Relaxed structures from a DFT study of Fe on Ga's site at the perfect basal screw dislocation in GaN (P63mc)

They can include metastable forms and reference structures, such as a clean host or a free molecule. Learned potentials proposed many of the starting structures, and made any amorphous part.

The defect in the dipole's cell (FeGa287N288, net moment 5 μB), relaxed in r2SCAN:
576
Lattice="16.6421 -15.5336 1.5917 16.5744 15.5336 -1.592 0 0 12.7345" pbc="T T T"
N 23.268 7.443 -0.683
Ga 10.365 8.083 -0.628
N 12.206 7.45 -0.475
Ga 21.431 8.092 -0.514
N 21.435 10.045 -0.494
Ga 12.209 10.67 -0.489
N 21.429 4.877 -0.402
Ga 12.219 5.499 -0.417
N 17.738 7.458 -0.407
Ga 15.897 8.091 -0.399
N 15.9 10.041 -0.402
Ga 17.738 10.68 -0.397
N 15.905 4.865 -0.313
Ga 17.74 5.508 -0.322
N 17.734 12.631 -0.323
Ga 15.895 13.267 -0.3
N 12.204 2.262 -0.183
Ga 21.402 2.926 -0.24
N 17.724 2.274 -0.134
Ga 15.892 2.915 -0.144
N 15.928 -0.318 0.138
Ga 17.757 0.328 0.114
N 21.448 -0.319 0.205
Ga 12.24 0.317 0.182
N 3.86 2.275 0.208
Ga 29.734 2.913 0.19
N 17.769 -2.903 0.324
Ga 15.93 -2.268 0.3
Ga 23.257 0.349 0.28
N 12.245 -2.919 0.39
Ga 21.463 -2.27 0.419
N 10.43 -0.325 0.378
N 25.978 2.262 0.368
Ga 10.413 -2.269 0.533
N 23.3 -2.892 0.626
Ga 7.609 2.903 0.561
N 7.613 4.853 0.611
Ga 26.047 5.496 0.637
N 10.404 -5.501 0.655
Ga 23.309 -4.847 0.654
N 27.012 -5.499 0.937
Ga 6.7 -4.848 0.94
Ga 24.2 8.088 0.888
N 6.69 -2.893 0.965
N 24.217 4.853 0.993
Ga 9.443 5.49 0.964
N 9.431 7.443 0.95
Ga 27.019 -2.263 1.053
Ga 24.202 2.902 1.064
N 20.5 7.462 1.093
Ga 13.134 8.087 1.124
N 13.137 10.036 1.108
Ga 20.504 10.68 1.114
N 28.851 -2.916 1.2
Ga 4.854 -2.271 1.175
N 27.032 -0.315 1.199
N 9.392 2.248 1.244
N 13.147 4.859 1.199
Ga 20.5 5.513 1.191
N 14.975 7.453 1.193
Ga 18.661 8.095 1.178
N 18.664 10.046 1.186
Ga 14.975 10.676 1.191
Ga 6.644 0.35 1.318
N 18.664 4.872 1.276
Ga 14.982 5.503 1.265
N 14.974 12.625 1.276
Ga 18.658 13.268 1.277
N 4.838 -0.319 1.39
Ga 28.845 0.32 1.406
N 20.468 2.275 1.392
Ga 13.135 2.912 1.399
Ga 18.645 2.922 1.436
N 32.535 -0.317 1.453
Ga 1.147 0.329 1.48
N 14.968 2.27 1.462
N 14.997 -13.263 1.723
N 18.686 -0.316 1.731
Ga 15 0.321 1.712
Ga 20.511 0.339 1.747
Ga 18.679 -12.612 1.751
N 13.176 -0.324 1.789
N 28.807 2.264 1.776
Ga 4.794 2.926 1.839
N 18.698 -10.661 1.911
Ga 15.014 -10.032 1.92
N 15.008 -2.909 1.907
Ga 18.692 -2.266 1.908
N 13.179 -10.675 1.988
Ga 20.534 -10.021 1.998
N 15.008 -8.081 1.993
Ga 18.695 -7.439 2.008
N 18.698 -5.488 1.999
Ga 15.009 -4.859 1.994
N 20.53 -2.902 2.011
Ga 13.17 -2.273 1.955
N 24.291 -0.31 2.021
Ga 9.445 0.318 1.961
N 6.59 2.242 2.025
Ga 26.984 2.918 1.95
N 20.534 -8.072 2.094
Ga 13.168 -7.447 2.061
N 13.171 -5.499 2.076
Ga 20.538 -4.854 2.072
N 9.461 -8.085 2.24
N 9.463 -2.907 2.167
Ga 24.248 -2.255 2.23
N 26.995 4.857 2.187
Ga 6.663 5.489 2.192
Ga 24.236 -7.448 2.3
N 24.242 -5.493 2.268
Ga 9.472 -4.857 2.26
N 7.633 -5.491 2.51
Ga 26.08 -4.855 2.515
Ga 7.64 -2.256 2.547
N 23.267 7.446 2.502
N 26.071 -2.903 2.604
N 10.388 4.85 2.596
Ga 23.269 5.492 2.593
Ga 10.365 8.083 2.555
N 12.206 7.45 2.708
Ga 21.43 8.093 2.671
N 21.435 10.046 2.69
Ga 12.21 10.669 2.694
N 3.921 -2.901 2.766
Ga 29.778 -2.271 2.818
N 7.687 -0.312 2.758
Ga 26.05 0.326 2.804
N 23.192 2.243 2.77
Ga 10.378 2.907 2.833
N 21.428 4.877 2.782
Ga 12.22 5.499 2.766
N 17.738 7.458 2.777
Ga 15.897 8.091 2.785
N 15.9 10.041 2.781
Ga 17.738 10.68 2.787
Ga 21.398 2.927 2.946
N 15.905 4.865 2.871
Ga 17.74 5.509 2.862
N 17.734 12.631 2.86
Ga 15.895 13.266 2.884
N 2.077 -0.315 3.046
N 29.782 -0.322 2.982
Ga 3.901 0.339 3.031
N 12.204 2.262 3.001
Ga 15.892 2.915 3.04
Ga 31.607 0.322 3.062
N 17.724 2.275 3.05
N 17.756 -13.259 3.32
Ga 15.924 -12.618 3.329
N 15.928 -0.318 3.321
Ga 17.756 0.328 3.297
N 21.445 -0.32 3.389
Ga 12.24 0.317 3.365
N 3.86 2.275 3.391
Ga 29.743 2.913 3.376
N 15.938 -10.669 3.499
Ga 17.773 -10.025 3.509
N 17.768 -2.903 3.508
Ga 15.929 -2.268 3.483
Ga 23.251 0.349 3.465
N 25.998 2.251 3.538
N 21.463 -10.657 3.591
Ga 12.253 -10.032 3.604
N 17.771 -8.075 3.593
Ga 15.931 -7.443 3.584
N 15.934 -5.493 3.587
Ga 17.772 -4.854 3.582
N 12.246 -2.918 3.574
Ga 21.461 -2.271 3.602
N 10.43 -0.325 3.562
N 12.24 -8.082 3.661
Ga 21.465 -7.442 3.701
N 21.469 -5.489 3.68
Ga 12.244 -4.865 3.674
Ga 10.413 -2.269 3.717
Ga 7.609 2.903 3.745
Ga 10.398 -7.449 3.816
N 10.404 -5.497 3.84
Ga 23.309 -4.849 3.837
N 23.298 -2.894 3.81
N 7.613 4.853 3.794
Ga 26.05 5.493 3.819
N 23.302 -8.09 3.871
N 27.012 -5.499 4.12
Ga 6.7 -4.847 4.124
N 6.69 -2.892 4.149
Ga 9.443 5.489 4.147
N 9.431 7.442 4.133
Ga 24.201 8.087 4.072
Ga 27.02 -2.267 4.238
Ga 24.217 2.904 4.23
N 24.22 4.854 4.174
N 20.5 7.462 4.277
Ga 13.134 8.086 4.307
N 13.138 10.034 4.291
Ga 20.504 10.68 4.298
N 28.853 -2.918 4.383
Ga 4.854 -2.27 4.359
N 27.036 -0.323 4.387
N 9.393 2.248 4.427
N 13.147 4.859 4.382
Ga 14.982 5.502 4.449
Ga 20.5 5.513 4.375
N 14.975 7.453 4.377
Ga 18.661 8.095 4.362
N 18.664 10.046 4.37
Ga 14.975 10.675 4.374
Ga 6.644 0.35 4.502
N 18.664 4.872 4.46
N 14.975 12.624 4.46
Ga 18.658 13.268 4.461
N 4.838 -0.319 4.574
N 32.536 -0.318 4.636
Ga 28.847 0.318 4.59
N 14.969 2.27 4.647
N 20.468 2.275 4.577
Ga 13.135 2.912 4.583
Ga 18.645 2.922 4.621
Ga 1.148 0.328 4.663
N 15.001 -13.263 4.906
Ga 18.679 -12.612 4.934
N 18.685 -0.316 4.915
Ga 15 0.322 4.896
Ga 20.509 0.339 4.932
N 13.176 -0.323 4.972
N 28.813 2.262 4.958
Ga 4.794 2.926 5.023
N 18.698 -10.661 5.095
Ga 15.015 -10.031 5.104
N 15.009 -2.909 5.091
Ga 13.17 -2.272 5.139
Ga 18.692 -2.266 5.092
Ga 9.445 0.319 5.145
Ga 26.988 2.909 5.129
N 13.18 -10.674 5.171
Ga 20.534 -10.021 5.182
N 15.009 -8.08 5.177
Ga 13.168 -7.447 5.246
Ga 18.695 -7.439 5.192
N 18.697 -5.488 5.183
Ga 15.009 -4.859 5.178
N 20.529 -2.902 5.194
N 24.293 -0.312 5.202
N 6.59 2.242 5.208
N 20.534 -8.072 5.278
N 13.172 -5.499 5.26
Ga 20.538 -4.855 5.255
N 9.463 -8.089 5.422
Ga 9.472 -4.856 5.444
N 9.463 -2.906 5.351
Ga 24.248 -2.257 5.412
N 26.997 4.852 5.368
Ga 6.663 5.489 5.376
Ga 24.236 -7.449 5.484
N 24.242 -5.494 5.451
N 7.634 -5.492 5.694
Ga 26.08 -4.858 5.699
Ga 7.64 -2.256 5.731
N 23.268 7.444 5.685
Ga 10.365 8.082 5.739
N 26.071 -2.907 5.788
N 10.388 4.85 5.78
Ga 23.272 5.49 5.775
N 7.687 -0.312 5.941
N 23.2 2.242 5.949
N 12.206 7.449 5.892
Ga 21.431 8.092 5.854
N 21.435 10.045 5.873
Ga 12.21 10.667 5.877
N 3.922 -2.901 5.95
Ga 29.779 -2.273 6.002
Ga 26.054 0.319 5.988
Ga 10.378 2.907 6.017
N 21.43 4.877 5.965
Ga 12.22 5.499 5.95
Ga 17.74 5.508 6.046
N 17.738 7.458 5.961
Ga 15.898 8.091 5.968
N 15.9 10.041 5.965
Ga 17.739 10.68 5.971
N 17.735 12.631 6.044
Ga 21.404 2.926 6.128
N 15.905 4.864 6.055
Ga 15.896 13.265 6.068
N 2.077 -0.316 6.229
N 29.784 -0.324 6.166
Ga 3.901 0.339 6.215
Ga 31.609 0.321 6.246
N 12.204 2.262 6.184
N 17.725 2.274 6.235
Ga 15.893 2.915 6.224
N 17.757 -13.259 6.504
Ga 15.926 -12.618 6.512
N 15.928 -0.318 6.505
Ga 12.24 0.317 6.549
Ga 17.756 0.328 6.482
N 21.445 -0.32 6.571
Ga 23.253 0.348 6.645
N 3.861 2.275 6.574
Ga 29.746 2.911 6.559
N 15.938 -10.669 6.682
Ga 17.774 -10.025 6.693
N 17.769 -2.903 6.692
Ga 15.929 -2.268 6.667
N 10.43 -0.324 6.746
N 26.004 2.247 6.717
N 21.463 -10.657 6.775
Ga 12.254 -10.034 6.788
N 12.24 -8.083 6.845
N 17.771 -8.075 6.777
Ga 15.931 -7.442 6.768
N 15.934 -5.493 6.771
Ga 17.772 -4.854 6.766
N 12.246 -2.919 6.758
Ga 21.462 -2.272 6.786
Ga 21.465 -7.442 6.885
N 21.469 -5.49 6.864
Ga 12.244 -4.866 6.858
Ga 10.413 -2.269 6.901
Ga 7.609 2.903 6.929
Ga 10.399 -7.451 6.999
N 10.404 -5.499 7.023
Ga 23.308 -4.85 7.021
N 23.298 -2.896 6.993
N 7.613 4.853 6.978
Ga 26.052 5.489 7.001
N 23.302 -8.09 7.055
N 27.012 -5.5 7.304
Ga 6.7 -4.848 7.308
N 6.69 -2.893 7.333
Ga 9.443 5.489 7.331
N 9.431 7.442 7.317
Ga 24.202 8.085 7.255
Ga 27.021 -2.273 7.42
Ga 24.223 2.901 7.413
N 24.222 4.852 7.356
Ga 4.854 -2.271 7.543
N 20.5 7.461 7.461
Ga 13.134 8.085 7.491
Ga 18.661 8.095 7.546
N 13.138 10.034 7.475
Ga 20.504 10.68 7.482
N 28.854 -2.92 7.567
N 27.039 -0.33 7.568
N 9.392 2.248 7.611
N 13.147 4.859 7.566
N 18.665 4.872 7.643
Ga 14.982 5.502 7.633
Ga 20.502 5.513 7.558
N 14.975 7.453 7.56
N 18.664 10.045 7.554
Ga 14.976 10.674 7.558
N 14.976 12.623 7.644
Ga 18.658 13.268 7.644
Ga 6.644 0.35 7.685
N 4.837 -0.319 7.758
N 32.537 -0.319 7.82
Ga 1.149 0.328 7.847
Ga 28.85 0.314 7.773
N 14.968 2.27 7.83
N 20.473 2.275 7.761
Ga 13.135 2.912 7.766
Ga 18.648 2.921 7.805
N 15.004 -13.264 8.089
Ga 18.68 -12.612 8.118
N 18.686 -0.316 8.099
Ga 15 0.322 8.079
Ga 20.511 0.339 8.116
N 28.818 2.258 8.141
N 13.176 -0.324 8.156
Ga 4.794 2.926 8.207
N 18.698 -10.661 8.278
Ga 15.016 -10.031 8.288
N 15.008 -2.909 8.275
Ga 13.17 -2.272 8.323
Ga 18.692 -2.266 8.276
Ga 9.445 0.319 8.328
Ga 26.996 2.903 8.311
N 13.181 -10.675 8.355
Ga 20.535 -10.021 8.365
N 15.009 -8.081 8.36
Ga 13.168 -7.448 8.43
Ga 18.695 -7.439 8.375
N 13.171 -5.499 8.444
N 18.698 -5.488 8.367
Ga 15.009 -4.859 8.361
Ga 20.538 -4.854 8.439
N 20.53 -2.902 8.379
N 24.289 -0.317 8.382
N 6.59 2.242 8.392
N 20.534 -8.072 8.462
N 9.463 -2.907 8.534
N 9.465 -8.092 8.605
N 24.242 -5.494 8.635
Ga 9.472 -4.857 8.628
Ga 24.246 -2.26 8.594
N 26.996 4.846 8.552
Ga 6.663 5.489 8.559
Ga 24.235 -7.449 8.668
N 7.634 -5.493 8.877
Ga 26.08 -4.859 8.883
Ga 7.64 -2.256 8.915
N 23.268 7.443 8.868
Ga 10.365 8.082 8.923
N 26.07 -2.908 8.971
N 10.388 4.85 8.964
Ga 23.273 5.488 8.958
Ga 21.432 8.092 9.037
N 3.922 -2.902 9.134
N 7.687 -0.312 9.125
N 23.208 2.246 9.139
N 21.431 4.876 9.149
Ga 12.219 5.499 9.134
N 12.206 7.45 9.076
N 17.738 7.458 9.144
N 15.9 10.041 9.149
N 21.436 10.044 9.057
Ga 12.21 10.667 9.061
Ga 29.779 -2.275 9.185
Ga 26.05 0.309 9.16
Ga 10.378 2.907 9.2
N 15.905 4.864 9.238
Ga 17.741 5.508 9.229
Ga 15.898 8.091 9.152
Ga 17.738 10.68 9.154
N 17.734 12.631 9.228
N 29.786 -0.327 9.348
Ga 21.408 2.926 9.313
Ga 15.895 13.266 9.252
N 2.077 -0.316 9.414
Ga 3.901 0.339 9.399
Ga 31.609 0.321 9.429
N 12.204 2.262 9.368
N 17.725 2.274 9.417
Ga 15.893 2.915 9.407
N 17.759 -13.259 9.687
Ga 15.928 -12.618 9.695
N 15.929 -0.318 9.689
Ga 12.24 0.317 9.733
Ga 17.757 0.328 9.665
Ga 29.748 2.908 9.743
N 21.448 -0.319 9.756
Ga 23.256 0.351 9.828
N 3.86 2.275 9.759
N 15.939 -10.669 9.866
Ga 17.774 -10.025 9.876
Ga 17.772 -4.854 9.95
N 12.245 -2.919 9.941
N 17.769 -2.903 9.875
Ga 15.93 -2.268 9.851
N 10.43 -0.325 9.929
N 26.006 2.222 9.889
N 21.463 -10.657 9.959
Ga 12.253 -10.037 9.972
N 12.24 -8.086 10.028
N 17.772 -8.075 9.96
Ga 15.931 -7.443 9.952
N 15.934 -5.493 9.955
N 21.47 -5.489 10.047
Ga 12.244 -4.866 10.041
Ga 21.463 -2.27 9.97
Ga 21.465 -7.442 10.068
Ga 10.413 -2.269 10.085
Ga 7.609 2.903 10.112
N 23.302 -8.09 10.239
Ga 10.399 -7.452 10.182
N 10.404 -5.5 10.206
Ga 23.309 -4.848 10.205
N 23.299 -2.893 10.179
N 7.613 4.853 10.162
Ga 26.053 5.484 10.187
Ga 24.202 8.084 10.438
N 27.012 -5.499 10.488
Ga 6.701 -4.849 10.491
N 6.69 -2.893 10.516
N 24.222 4.852 10.541
Ga 9.443 5.49 10.515
N 9.431 7.443 10.501
Ga 27.021 -2.273 10.604
Ga 24.226 2.903 10.611
N 20.5 7.461 10.644
Ga 4.854 -2.271 10.726
N 27.039 -0.33 10.747
N 13.147 4.859 10.75
Ga 20.501 5.513 10.741
N 14.975 7.453 10.744
Ga 13.134 8.086 10.675
Ga 18.661 8.095 10.729
N 13.137 10.035 10.66
N 18.664 10.046 10.737
Ga 14.975 10.675 10.742
Ga 20.504 10.679 10.665
N 28.854 -2.92 10.75
N 9.392 2.247 10.794
N 18.665 4.872 10.827
Ga 14.982 5.503 10.816
N 14.974 12.624 10.828
Ga 18.658 13.268 10.828
N 4.838 -0.319 10.941
Ga 6.644 0.35 10.869
N 20.47 2.275 10.942
Ga 13.135 2.912 10.95
N 32.535 -0.318 11.005
Ga 1.147 0.328 11.031
Ga 28.851 0.314 10.952
N 14.968 2.27 11.013
Ga 18.647 2.921 10.987
N 15.007 -13.264 11.271
Ga 18.679 -12.612 11.302
N 13.176 -0.324 11.339
N 18.687 -0.316 11.282
Ga 15 0.322 11.263
Ga 20.512 0.339 11.299
N 28.817 2.255 11.318
Ga 4.794 2.926 11.39
N 13.18 -10.678 11.54
N 18.698 -10.662 11.462
Ga 15.015 -10.032 11.472
Ga 20.534 -10.021 11.549
N 15.008 -8.081 11.544
Ga 15.009 -4.859 11.545
N 15.008 -2.91 11.458
Ga 13.17 -2.273 11.506
Ga 18.692 -2.266 11.459
Ga 9.445 0.318 11.512
Fe 26.962 2.893 11.501
N 20.534 -8.072 11.646
Ga 13.168 -7.448 11.613
Ga 18.695 -7.439 11.559
N 13.171 -5.5 11.627
N 18.698 -5.488 11.55
Ga 20.538 -4.854 11.623
N 20.53 -2.901 11.562
N 24.297 -0.307 11.568
N 6.589 2.242 11.576
N 9.463 -2.907 11.718
N 26.991 4.859 11.747
Ga 6.663 5.489 11.743
N 9.464 -8.094 11.787
N 24.242 -5.493 11.819
Ga 9.472 -4.858 11.811
Ga 24.25 -2.254 11.779
Ga 24.236 -7.448 11.852
N 7.634 -5.494 12.061
Ga 26.08 -4.857 12.067
Ga 7.64 -2.256 12.098
N 10.388 4.85 12.147
Ga 23.272 5.489 12.143
N 26.071 -2.906 12.156
N 3.921 -2.902 12.317
N 7.687 -0.312 12.309
Ga 26.06 0.328 12.342
N 23.199 2.244 12.319
Ga 29.777 -2.273 12.37
Ga 10.378 2.907 12.384
N 29.781 -0.324 12.535
N 2.077 -0.316 12.597
Ga 3.901 0.339 12.582
Ga 31.605 0.323 12.613
N 17.756 -13.259 12.872
Ga 15.924 -12.619 12.881
N 15.938 -10.67 13.05
N 21.463 -10.657 13.142
Ga 17.773 -10.025 13.06
N 17.771 -8.076 13.144
Ga 15.931 -7.443 13.135
N 15.934 -5.493 13.138
Ga 17.772 -4.854 13.133
Ga 12.25 -10.037 13.156
N 12.24 -8.084 13.212
N 21.47 -5.489 13.231
Ga 12.243 -4.867 13.224
Ga 21.466 -7.442 13.252
N 23.302 -8.09 13.422
Ga 10.398 -7.454 13.366
